First-principles data

Compound  Symmetry  Functional  Effective mass of conduction electrons within the a–b plane [m_e]  Electron effective mass along [001] [m_e]
Cl2H2Zn  P42/mmc  r2SCAN+rVV10  0.52  3.0